compound & symmetry & case & method & remark & result \\
\hline
conversion of [TaO(OH)$_{3}$(H$_{2}$O)$_{2}$] to [Ta(C$_{7}$H$_{5}$O$_{2}$)(OH)$_{4}$(H$_{2}$O)] in water with uptake of C$_{7}$H$_{6}$O$_{2}$ and release of H$_{2}$O & - & ligand, in any protonation state: benzoate & PBE0-D3(BJ)/SMD//B3LYP-D4 with 12 explicit outer waters & not checked against measurements, and ωB97M-V/SMD's mean absolute error on binding constants is 1.8 log units & log10 of the equilibrium constant at 25 °C 3.1 \\
gaseous BiH2(tBu) & - & - & PBE0-D3(BJ) & - & Bi-H distance (centre to ligand) 1.791 Å; Bi-C distance (centre to ligand) 2.294 Å; intrinsic atomic orbital charge on the central Bi 0.38 e; Bader charge on the central Bi 0.83 e \\
EI fragmentation of gaseous Mo(CO) to Mo⁺ (Mo(CO) + e⁻ → Mo⁺ + CO + 2e⁻) & - & - & CCSD(T)//ωB97X-D3(BJ) & not checked against measurements & thermochemical threshold energy at 0 K 7.39 eV \\
wurtzite gallium mononitride & P6$_{3}$mc & antisite gallium on the nitrogen sublattice, charge +4, atom: Ga with 4 N at 2.12 to 2.70 Å and 3 Ga at 2.43 to 2.52 Å, part of the defect & HSE06 ΔSCF on r2SCAN geometries & such values missed their lab check, which had only other elements & core-level Ga 2p binding-energy shift (relative to the perfect crystal) 3.19 eV \\
CH$_{3}$CCHC(CH$_{2}$)O* → CH$_{3}$CCHC(CH)O* + H* on Mo(321) & - & - & rev-vdW-DF2 & - & C-H distance in the transition state (breaking bond) 1.58 Å; magnitude of the transition state's imaginary frequency (rigid slab) 1019 cm-1; net Bader charge on the adsorbate in the transition state -2.14 e; zero-point correction to the forward barrier -0.18 eV \\
polar orthorhombic ZrO$_{2}$ (space group Pca2_1) with 3.12% of the cations replaced by Sc and 3.12% by Ta & - & stress-free, one quasi-random Zr30ScTaO64 cell, uniform polarization reversal with oxygen crossing the cation planes, through Pbcm & r2SCAN+rVV10 & - & volume per cation site (at the transition state) 32.92 Å³; theoretical band gap (at the transition state) 4.27 eV \\
(In, Nb) co-doped monoclinic ZrO$_{2}$ (P21/c) with 12.5% In and 12.5% Nb on the cation sites & - & stress-free, one quasi-random Zr24In4Nb4O64 cell & r2SCAN+rVV10 & - & monoclinic angle 98.8 degrees; volume per cation site 34.77 Å³ \\
antipolar orthorhombic Hf$_{0.5}$Zr$_{0.5}$O$_{2}$ (Pbca) with 3.12 cat.% Gd, 3.12 cat.% Ga and charge-compensating oxygen vacancies (1.56% of O sites) & - & stress-free, one quasi-random Hf15Zr15GdGaO63 cell & r2SCAN+rVV10 & - & effective coordination number of Gd 6.9; mean bond length of Gd 2.301 Å; effective coordination number of Hf 6.8; mean bond length of Hf 2.137 Å; effective coordination number of Zr 6.6; mean bond length of Zr 2.139 Å \\
the reaction MoH2* + H* → MoH* + H2* on Si-terminated hexagonal MoSi2(10-11) & - & - & harmonic transition-state theory on optB88-vdW//rev-vdW-DF2 & the same calculation in rev-vdW-DF2 missed its lab check on barriers; the saddle is only one stage's, and another may be higher; DFT didn't follow the whole path & log10 of the backward rate constant in s⁻¹ (300 °C, per site at unit coverages) 9.2 \\
(Y, Ta) co-doped monoclinic Hf$_{0.5}$Zr$_{0.5}$O$_{2}$ (P21/c) with 3.12% Y and 3.12% Ta on the cation sites & - & stress-free, one quasi-random Hf15Zr15YTaO64 cell & HSE06 & - & mean static permittivity (at fixed strain) 18.3; lowest principal static permittivity (at fixed strain) 15.4; middle principal static permittivity (at fixed strain) 18.9; highest principal static permittivity (at fixed strain) 20.7 \\
α-aluminum(III) oxide & R$\bar{3}$c & boron replacing aluminum & r2SCAN with HSE06 band edges & - & highest stable charge 1 e; lowest stable charge -2 e \\
polar orthorhombic (Pca21) HfO$_{2}$ with Sr on 6.25% of the cation sites and compensating vacancies on 3.12% of the O sites & - & (111) film at 0% biaxial strain, one quasi-random Hf30Sr2O62 cell & GGA-PBEsol & not checked against measurements & mean static permittivity (at fixed strain) 22.5; static permittivity normal to the film (at fixed strain) 23.4; mean optical permittivity 5.02; static permittivity along the long axis a (at fixed strain) 20.7; static permittivity along b (at fixed strain) 23.3; static permittivity along the polar axis c (at fixed strain) 23.5 \\